PET-OMat-S (machine-learned potential) run on La4N2S3 [Pnnm] finished: ΔHf = -2.0 eV atom⁻¹
HSE06 run on hexagonal antiperovskite Ba3NSb finished: theoretical smallest direct gap = 1.487 eV
PBE+D3 run on BiSb3Se3Te3 [Pm], sheet, 3 layers (remark: doubtful: the gap is so narrow that the bands may be crossed or inverted) finished: theoretical smallest direct gap = 0.148 eV
PET-OMat-S (machine-learned potential) run on CoFeB2(010) surface [P21/m], 9.0 Å film finished: surface energy σ = 3.0 J m-2
PBE run on SnIn, (010) film, about 10 Å thick ({110} on the underlying cubic axes), with Cd for the outermost In (remark: doubtful) finished: D(E) averaged from about 0.2 eV below to about 0.2 eV above EF = 0.499 states/eV per atom
PBE run on NiCoSi4(101) surface [P4/mmm], 12.3 Å film finished: D(E) averaged from about 0.2 eV below to about 0.2 eV above EF = 0.260 states/eV per atom
AM05 run on Ni3Co2Fe(110) surface [P4mm], 6.9 Å film finished: D(E) averaged from about 0.2 eV below to about 0.2 eV above EF = 1.270 states/eV per atom, spin polarization around the Fermi energy = -71.81 %, maximum local spin moment = 2.999 μB
PBEsol run on W3Ge2Si4 [C2/m], (001) surface, 9.0 Å film finished: workfunction = 4.2 eV